Computed values

We ran PET-OMat-S (machine-learned potential) on ruthenium monosilicide (#194) and found that its relative total energy (P213 phase taken as zero) is 231.5 meV per atom.